Formula, System, Functional, Remark, Result
gaseous MoH2Cl4, name: tetrachlorodihydridomolybdenum, PBE0-D3(BJ)//ωB97X-D3(BJ), not checked against measurements; the neutral has a lower form, vertical ionization energy 10.06 eV; adiabatic ionization energy (the cation is in loosely held pieces) 7.19 eV; vertical electron affinity 3.39 eV; adiabatic electron affinity (the anion is rearranged) 3.96 eV
gaseous B(NMe2)2, name: bis(dimethylamido)boron, r2SCAN-D4//ωB97X-D3(BJ), not checked against measurements, vertical ionization energy 6.60 eV; adiabatic ionization energy 5.10 eV
gaseous AlF(OH), name: fluoro(hydroxo)aluminium, CCSD(T)//ωB97X-D3(BJ), not checked against measurements, vertical ionization energy 8.79 eV; adiabatic ionization energy 7.91 eV; vertical electron affinity 1.44 eV; adiabatic electron affinity 1.70 eV; anion vertical detachment energy 1.98 eV
gaseous TiCp(OMe), name: (cyclopentadienyl)(methoxo)titanium, ωB97M-V//ωB97X-D3(BJ), not checked against measurements, vertical ionization energy 6.06 eV; adiabatic ionization energy 5.95 eV
gaseous GaH3(OMe2), name: (dimethyl ether)trihydridogallium, B2GP-PLYP-D3(BJ)//ωB97X-D3(BJ), not checked against measurements, vertical ionization energy 9.98 eV; adiabatic ionization energy 8.82 eV
gaseous SiMe3(SH), name: trimethyl(sulfanyl)silane, CCSD(T)//ωB97X-D3(BJ), not checked against measurements, vertical ionization energy 9.38 eV; adiabatic ionization energy 9.07 eV
gaseous AlBr3(CO), name: tribromo(carbonyl)aluminium, ωB97M-V//ωB97X-D3(BJ), not checked against measurements, vertical ionization energy 10.52 eV; adiabatic ionization energy 9.98 eV; vertical electron affinity 0.49 eV; adiabatic electron affinity 1.67 eV; anion vertical detachment energy 2.81 eV
gaseous AcOnBu, name: butyl acetate, ωB97M-V//ωB97X-D3(BJ), -, vertical ionization energy 10.24 eV
gaseous WHF3, name: trifluorohydridotungsten, r2SCAN-D4//ωB97X-D3(BJ), not checked against measurements, vertical ionization energy 8.89 eV; adiabatic ionization energy 8.45 eV; vertical electron affinity 0.30 eV
gaseous Se(OH)(OiPr), name: hydroxo(isopropoxo)selenium, PBE0-D3(BJ)//ωB97X-D3(BJ), not checked against measurements, vertical ionization energy 8.58 eV; adiabatic electron affinity 0.82 eV; anion vertical detachment energy 2.66 eV
gaseous MoCp, name: (cyclopentadienyl)molybdenum, CCSD(T)//ωB97X-D3(BJ), -, vertical ionization energy 6.18 eV; adiabatic ionization energy 5.77 eV
gaseous Si(OEt), name: ethoxosilicon, ωB97M-V//ωB97X-D3(BJ), not checked against measurements, vertical ionization energy 6.43 eV; adiabatic ionization energy 5.91 eV; vertical electron affinity 0.20 eV; adiabatic electron affinity 0.35 eV; anion vertical detachment energy 0.47 eV
gaseous SiCl2(NHMe2), name: dichloro(dimethylamine)silicon, CCSD(T)//ωB97X-D3(BJ), not checked against measurements, vertical ionization energy 8.35 eV; adiabatic ionization energy 7.48 eV; adiabatic electron affinity (the anion is in loosely held pieces) 0.37 eV; anion vertical detachment energy (the anion is in loosely held pieces) 2.60 eV
gaseous InOF, name: fluorooxoindium, PBE0-D3(BJ)//ωB97X-D3(BJ), not checked against measurements, vertical ionization energy 9.88 eV; adiabatic ionization energy 9.66 eV; vertical electron affinity 1.14 eV; adiabatic electron affinity 2.06 eV; anion vertical detachment energy 2.99 eV
gaseous Si(O)Me, name: methyloxosilicon, PBE0-D3(BJ)//ωB97X-D3(BJ), not checked against measurements, vertical ionization energy 9.05 eV; adiabatic ionization energy 8.25 eV; vertical electron affinity 1.47 eV; adiabatic electron affinity 1.75 eV; anion vertical detachment energy 1.89 eV
gaseous Te(CF3), name: (trifluoromethyl)tellurium, r2SCAN-D4//ωB97X-D3(BJ), not checked against measurements, vertical ionization energy 9.32 eV; adiabatic ionization energy 9.15 eV; vertical electron affinity 2.43 eV; adiabatic electron affinity 2.56 eV; anion vertical detachment energy 2.65 eV
gaseous Si(SiCl3)Cl2, name: dichloro(trichlorosilyl)silicon, PBE0-D3(BJ)//ωB97X-D3(BJ), not checked against measurements, vertical ionization energy 8.61 eV; vertical electron affinity 2.11 eV; adiabatic electron affinity 3.00 eV; anion vertical detachment energy 3.70 eV
gaseous Hf(SiMe3)Cl3, name: trichloro(trimethylsilyl)hafnium, PBE0-D3(BJ)//ωB97X-D3(BJ), not checked against measurements, vertical ionization energy 8.47 eV; adiabatic ionization energy 7.78 eV; vertical electron affinity 0.75 eV; adiabatic electron affinity 1.09 eV; anion vertical detachment energy 1.82 eV
gaseous Si2, name: disilicon, ωB97M-V//ωB97X-D3(BJ), not checked against measurements, vertical ionization energy 7.83 eV; vertical electron affinity 1.87 eV; anion vertical detachment energy 1.96 eV
gaseous Ti(NMe2)(OH)2, name: (dimethylamido)dihydroxotitanium, CCSD(T)//ωB97X-D3(BJ), not checked against measurements, vertical ionization energy 6.58 eV; adiabatic ionization energy 6.47 eV
gaseous TiCl(NH2)2, name: diamidochlorotitanium, B2GP-PLYP-D3(BJ)//ωB97X-D3(BJ), not checked against measurements, vertical ionization energy 7.19 eV; adiabatic ionization energy 7.08 eV
gaseous TiMe3, name: trimethyltitanium, B2GP-PLYP-D3(BJ)//ωB97X-D3(BJ), not checked against measurements, vertical ionization energy 7.29 eV; adiabatic ionization energy 6.86 eV; vertical electron affinity 0.23 eV
gaseous WH2Cl3, name: trichlorodihydridotungsten, r2SCAN-D4//ωB97X-D3(BJ), not checked against measurements; a structure keeps a stray imaginary mode, vertical ionization energy 8.25 eV; adiabatic ionization energy 8.07 eV; vertical electron affinity 1.60 eV; adiabatic electron affinity 2.15 eV
gaseous HfClBr3, name: tribromochlorohafnium, PBE0-D3(BJ)//ωB97X-D3(BJ), not checked against measurements, vertical ionization energy 10.50 eV; adiabatic ionization energy 10.34 eV; vertical electron affinity 0.81 eV; adiabatic electron affinity 1.25 eV; anion vertical detachment energy 2.22 eV